Computed values

HSE predicts that a film, in (100) orientation, of Au3Mn (about 8 Å thick, with palladium in place of the outermost gold) has a density of states within about 0.2 eV of the Fermi energy of 0.269 states/eV per atom, a spin polarisation of the electronic states near the Fermi level of -4.38 % and a max. atomic spin moment ms of 4.607 Bohr magnetons.
r2SCAN+SOC predicts that BaGa5 [P6/mmm, #191] has a density of states within about 0.2 eV of the Fermi energy of 0.447 states/eV per atom.
r2SCAN+SOC gives BaBi5 (100) [Immm, #71] (7.6 Å thick layer) a density of states within about 0.2 eV of the Fermi energy of 0.567 states/eV per atom.
GGA-PBEsol predicts that AgSeY2 (110) [Cmcm, #63] (7.8 Å thick layer) has a density of states within about 0.2 eV of the Fermi energy of 0.937 states/eV per atom.
rev-vdW-DF2 gives Hf2Au3 [P4/nmm] a density of states within about 0.2 eV of the Fermi energy of 0.330 states/eV per atom.
HSE gives NbP3Ta2 (10-10) [R32, #155] (4.9 Å thick layer) a density of states within about 0.2 eV of the Fermi energy of 0.432 states/eV per atom.
WC gives NiPt3W (110) [C2/c, #15] (8.4 Å thick layer) a density of states within about 0.2 eV of the Fermi energy of 0.999 states/eV per atom.
MS-PBEl gives BaLaSi2Zn2 [P-3m1, #164] a density of states within about 0.2 eV of the Fermi energy of 0.532 states/eV per atom.
HSE gives the (010) surface of MgY3Pd2CuAl2 [Amm2] (18.5 Å film) a density of states within about 0.2 eV of the Fermi energy of 0.539 states/eV per atom.
MS-B86bl gives the (100) surface of Au4Sn2Bi3 [C2/m] (11.8 Å film) (remark: doubtful) a density of states within about 0.2 eV of the Fermi energy of 0.344 states/eV per atom.
GGA-PBEsol gives GaPdY (001) [Pnma, #62] (3.8 Å thick layer) a density of states within about 0.2 eV of the Fermi energy of 0.792 states/eV per atom.
GGA-PBEsol predicts that the (10-10) surface of W6Ag [R-3] (3.4 Å film) has a density of states within about 0.2 eV of the Fermi energy of 1.020 states/eV per atom.
r2SCAN+SOC gives AgIn4La5 (110) [P4/mmm, #123] (10.4 Å thick layer) a density of states within about 0.2 eV of the Fermi energy of 0.859 states/eV per atom.
HSE predicts that a film, in (100) orientation, of AlGeSc (slab thickness of about 8 Å, indexed in the ordered cell, Al atoms nearest the surface replaced with In) has a density of states within about 0.2 eV of the Fermi energy of 0.337 states/eV per atom.
GGA-PBEsol predicts that LaPdRhSi2 (100) [I-4m2, #119] (6.2 Å thick layer) has a density of states within about 0.2 eV of the Fermi energy of 0.714 states/eV per atom.
mTASK predicts that Ag3Cu (101) [P4/nmm, #129] (8.4 Å thick layer) has a density of states within about 0.2 eV of the Fermi energy of 0.311 states/eV per atom.
HSE12 predicts that MoNbV2 (110) [P4/mmm, #123] (4.3 Å thick layer) has a density of states within about 0.2 eV of the Fermi energy of 1.012 states/eV per atom.
GGA-PBEsol predicts that ordered Ta0.5Nb1.5C (100) [Pmn21, #31] (7.7 Å thick layer) has a density of states within about 0.2 eV of the Fermi energy of 0.690 states/eV per atom.
optB88-vdW gives HfTaSe2Te2 [P2/m] a density of states within about 0.2 eV of the Fermi energy of 0.446 states/eV per atom.
r²SCAN predicts that the (110) surface of CoNi5 [P4/mmm] (3.5 Å film) has a density of states within about 0.2 eV of the Fermi energy of 1.267 states/eV per atom, a spin polarisation of the electronic states near the Fermi level of -74.15 % and a max. atomic spin moment ms of 2.031 Bohr magnetons.
r²SCAN gives the (110) surface of HfZr3CN3 [P4mm] (6.9 Å film) a density of states within about 0.2 eV of the Fermi energy of 0.216 states/eV per atom.
SOGGA predicts that PdRh2 (100) [I4/mmm, #139] (8.1 Å thick layer) has a density of states within about 0.2 eV of the Fermi energy of 1.897 states/eV per atom.
optPBE-vdW predicts that LiO3Ru (11-20) [R-3c, #167] (10.1 Å thick layer) has a density of states within about 0.2 eV of the Fermi energy of 0.396 states/eV per atom.
HSE predicts that Al6Cu2Ru (10-11) [P-3m1, #164] (9.9 Å thick layer) has a density of states within about 0.2 eV of the Fermi energy of 0.394 states/eV per atom.